When LaPdPt2Si2 (P-3m1, trigonal) is calculated with PET-OMAD-S (machine-learned potential), the polycrystalline shear modulus in the Voigt-Reuss-Hill approximation is 43.58 GPa, the Young's modulus (Voigt–Reuss–Hill average) is 118.7 GPa, the elastic stiffness c11 is 235.6 GPa, the elastic stiffness c12 is 146.7 GPa, the elastic stiffness c13 is 97.86 GPa and the elastic stiffness c33 is 167.8 GPa.
We ran PET-OMat-S (machine-learned potential) on Co2Mn3 (C2/c, monoclinic) and found that its polycrystalline shear modulus in the Voigt-Reuss-Hill approximation is 122.9 GPa, its Young's modulus (Voigt–Reuss–Hill average) is 286.1 GPa, its polycrystalline Poisson's ratio ν (Hill average) is 0.164, its polycrystalline longitudinal elastic wave velocity vl is 5.854 km/s, its transverse wave speed cT in a polycrystalline solid is 3.711 km/s and its θD from the mean sound velocity is 554.5 K.
We ran MACE-MPA-0 (machine-learned potential) on BaGeIrO6 (P312, trigonal) (remark: not the ground state) and found that its polycrystalline shear modulus in the Voigt-Reuss-Hill approximation is 30.79 GPa, its Young's modulus (Voigt–Reuss–Hill average) is 82.55 GPa, its elastic stiffness c11 is 156.7 GPa, its elastic stiffness c12 is 83.48 GPa, its elastic stiffness c13 is 53.97 GPa and its elastic stiffness c33 is 107.2 GPa.
When AsIn5Sb4 (I-4, tetragonal) is calculated with GGA-PBEsol, the polycrystalline shear modulus in the Voigt-Reuss-Hill approximation is 21.15 GPa, the Young's modulus (Voigt–Reuss–Hill average) is 54.87 GPa, the elastic stiffness c11 is 68.74 GPa, the elastic stiffness c12 is 30.61 GPa, the elastic stiffness c13 is 35.66 GPa and the elastic stiffness c33 is 64.07 GPa.